Computed values

magnesium ruthenium oxide Mg3RuO5 in No. 9
functional: r²SCAN
crystallographic density D_x: 4.60 g cm⁻³
energy of cohesion: 5.13 eV/atom

Mg-Mo compound Mg3Mo in No. 2
functional: r²SCAN
crystallographic density D_x: 3.38 g cm⁻³
energy above the lowest-energy combination of other phases: 67 meV per atom
energy of cohesion: 2.62 eV/atom
total density of states (TDOS) at E_F: 0.43 per eV per atom

TaMnLaCaO6 in No. 4
functional: r2SCAN+U
crystallographic density D_x: 6.60 g cm⁻³
energy above the lowest-energy combination of other phases: -22 meV per atom

niobium molybdenum carbide Nb3Mo2C in No. 11
functional: r²SCAN
crystallographic density D_x: 8.84 g cm⁻³
energy above the lowest-energy combination of other phases: 44 meV per atom
energy of cohesion: 6.67 eV/atom
total density of states (TDOS) at E_F: 0.57 per eV per atom

Cr2InBS6 in No. 33
functional: r2SCAN+rVV10
crystallographic density D_x: 3.96 g cm⁻³
energy above the lowest-energy combination of other phases: 54 meV per atom
energy of cohesion: 4.28 eV/atom

Sr5GeP2 in No. 33
functional: r²SCAN
crystallographic density D_x: 3.75 g cm⁻³
energy above the lowest-energy combination of other phases: 27 meV per atom
energy of cohesion: 3.46 eV/atom

tantalum iron arsenide TaFe2As3 in No. 11
functional: r2SCAN+rVV10
crystallographic density D_x: 9.32 g cm⁻³
energy above the lowest-energy combination of other phases: 86 meV per atom
energy of cohesion: 4.81 eV/atom
total density of states (TDOS) at E_F: 0.43 per eV per atom

titanium manganese hydride Ti4Mn4H in No. 139
functional: r²SCAN
crystallographic density D_x: 5.88 g cm⁻³
energy above the lowest-energy combination of other phases: 32 meV per atom
energy of cohesion: 3.94 eV/atom
total density of states (TDOS) at E_F: 0.86 per eV per atom

cerium vanadium selenide CeVSe3 in No. 63
functional: r²SCAN
crystallographic density D_x: 6.22 g cm⁻³
energy of cohesion: 4.84 eV/atom
total density of states (TDOS) at E_F: 0.673 per eV per atom

Mn-Sn compound Mn7Sn in No. 38
functional: r²SCAN
crystallographic density D_x: 6.59 g cm⁻³
energy above the lowest-energy combination of other phases: 28 meV per atom
energy of cohesion: 3.23 eV/atom
total density of states (TDOS) at E_F: 0.52 per eV per atom

Ge3As2Se3 in No. 160
functional: r2SCAN+rVV10
crystallographic density D_x: 5.44 g cm⁻³
energy above the lowest-energy combination of other phases: 76 meV per atom
energy of cohesion: 3.44 eV/atom
total density of states (TDOS) at E_F: 0.05 per eV per atom

AgGa2As in C2
functional: r2SCAN+rVV10
crystallographic density D_x: 6.69 g cm⁻³
energy above the lowest-energy combination of other phases: 43 meV per atom
energy of cohesion: 3.26 eV/atom
total density of states (TDOS) at E_F: 0.16 per eV per atom

Sc3AlCrN5 in P3m1
functional: r²SCAN
crystallographic density D_x: 4.61 g cm⁻³
energy above the lowest-energy combination of other phases: 173 meV per atom
energy of cohesion: 5.95 eV/atom

Mg-Ti-Nb compound MgTiNb2 in No. 72
functional: r²SCAN
crystallographic density D_x: 5.65 g cm⁻³
energy above the lowest-energy combination of other phases: 26 meV per atom
energy of cohesion: 4.79 eV/atom
total density of states (TDOS) at E_F: 1.07 per eV per atom

aluminum molybdenum oxide AlMo3O6 in No. 12
functional: r²SCAN
crystallographic density D_x: 6.21 g cm⁻³
energy above the lowest-energy combination of other phases: 149 meV per atom
energy of cohesion: 5.85 eV/atom

TaW2N5 in Pca21
functional: r²SCAN
crystallographic density D_x: 11.48 g cm⁻³
energy above the lowest-energy combination of other phases: 73 meV per atom
energy of cohesion: 6.68 eV/atom

Zr2Te3F2 in No. 4
functional: r2SCAN+rVV10
crystallographic density D_x: 5.67 g cm⁻³
energy above the lowest-energy combination of other phases: 42 meV per atom
energy of cohesion: 5.13 eV/atom
total density of states (TDOS) at E_F: 0.13 per eV per atom

magnesium vanadium oxide Mg5V3O8 in No. 38
functional: r2SCAN+U
crystallographic density D_x: 4.35 g cm⁻³
energy above the lowest-energy combination of other phases: 7 meV per atom

yttrium beryllium silicide Y2BeSi2 in No. 63
functional: r²SCAN
crystallographic density D_x: 4.19 g cm⁻³
energy above the lowest-energy combination of other phases: 37 meV per atom
energy of cohesion: 5.03 eV/atom
total density of states (TDOS) at E_F: 0.28 per eV per atom

gallium niobium oxide Ga2NbO5 in No. 2
functional: r²SCAN
crystallographic density D_x: 5.57 g cm⁻³
energy above the lowest-energy combination of other phases: 38 meV per atom
energy of cohesion: 5.62 eV/atom

copper nickel sulfide Cu2Ni3S4 in No. 5
functional: r2SCAN+rVV10
crystallographic density D_x: 5.29 g cm⁻³
energy above the lowest-energy combination of other phases: 82 meV per atom
energy of cohesion: 4.25 eV/atom
total density of states (TDOS) at E_F: 0.56 per eV per atom

magnesium tungsten phosphide Mg3WP4 in No. 147
functional: r2SCAN+rVV10
crystallographic density D_x: 4.10 g cm⁻³
energy above the lowest-energy combination of other phases: 145 meV per atom
energy of cohesion: 4.02 eV/atom
total density of states (TDOS) at E_F: 0.04 per eV per atom

zirconium tin oxide Zr2SnO5 in No. 63
functional: r2SCAN+rVV10
crystallographic density D_x: 5.17 g cm⁻³
energy above the lowest-energy combination of other phases: 249 meV per atom
energy of cohesion: 6.68 eV/atom

aluminum tin tantalum oxide AlSnTaO6 in No. 102
functional: r2SCAN+rVV10
crystallographic density D_x: 7.23 g cm⁻³
energy above the lowest-energy combination of other phases: 38 meV per atom
energy of cohesion: 6.42 eV/atom

strontium aluminum osmium oxide Sr2AlOsO6 in No. 225
functional: r²SCAN
crystallographic density D_x: 7.06 g cm⁻³
energy above the lowest-energy combination of other phases: -49 meV per atom
energy of cohesion: 5.86 eV/atom

strontium copper oxide SrCu4O3 in No. 47
functional: r²SCAN
crystallographic density D_x: 6.35 g cm⁻³
energy above the lowest-energy combination of other phases: 62 meV per atom
energy of cohesion: 4.34 eV/atom
total density of states (TDOS) at E_F: 0.17 per eV per atom

Y-Ti-Al compound Y2TiAl in No. 143
functional: r²SCAN
crystallographic density D_x: 4.32 g cm⁻³
energy above the lowest-energy combination of other phases: 70 meV per atom
energy of cohesion: 4.33 eV/atom
total density of states (TDOS) at E_F: 0.95 per eV per atom

hafnium titanium oxide HfTi3O5 in No. 2
functional: r2SCAN+U
crystallographic density D_x: 6.09 g cm⁻³
energy above the lowest-energy combination of other phases: 120 meV per atom

Cu3GaO6 in I41/amd
functional: r²SCAN
crystallographic density D_x: 5.68 g cm⁻³
energy above the lowest-energy combination of other phases: 83 meV per atom
energy of cohesion: 4.06 eV/atom

aluminum tin fluoride AlSnF7 in No. 74
functional: r²SCAN
crystallographic density D_x: 3.63 g cm⁻³
energy above the lowest-energy combination of other phases: 22 meV per atom
energy of cohesion: 4.60 eV/atom

Bi2Ba2OSe4 in No. 19
functional: r2SCAN+rVV10
crystallographic density D_x: 6.41 g cm⁻³
energy above the lowest-energy combination of other phases: 11 meV per atom
energy of cohesion: 4.11 eV/atom

Zr-Au-Tl compound ZrAuTl in No. 216
functional: SCAN
crystallographic density D_x: 12.12 g cm⁻³